Calculated properties

layered perovskite Sr₅Ti₄O₁₃ (Ruddlesden-Popper type) with Ca occupying 4 of the Sr sites in every 2 formula units (most stable configuration found, fully relaxed cell, C2221 symmetry) was studied in r2SCAN+rVV10 (remark: not checked against measurements), where its effective coordination number of Sr equals 11.3, its largest displacement of Sr from its ideal site equals 0.08 Å, its mean bond length of Ti equals 1.950 Å, its shortest bond of Ti equals 1.902 Å, its effective coordination number of Ti equals 6 and its largest displacement of Ti from its ideal site equals 0.23 Å.
perovskite SrTiO3 with 2 Ca for Sr and 2 Zr for Ti in 8 formula units (one quasi-random cell, stress-free, space group P1) was studied in r2SCAN+rVV10 (remark: not checked against measurements), where its effective coordination number of Sr equals 9.7, its largest displacement of Sr from its ideal site equals 0.21 Å, its mean bond length of Ti equals 1.944 Å, its shortest bond of Ti equals 1.826 Å, its effective coordination number of Ti equals 5.5 and its largest displacement of Ti from its ideal site equals 0.17 Å.
Within r2SCAN+rVV10, monoclinic Hf₀.₅Zr₀.₅O₂, space group P21/c, with Sr on 6.25% and Ta on 12.5% of cation sites (relaxed lattice parameters and positions (zero stress), one Hf₁₃Zr₁₃Ta₄Sr₂O₆₄ SQS, no configurational averaging) is found to have an effective coordination number of Sr of 6.8, a mean bond length of Sr of 2.378 Å, an effective coordination number of O of 3.3 and a mean bond length of O of 2.124 Å.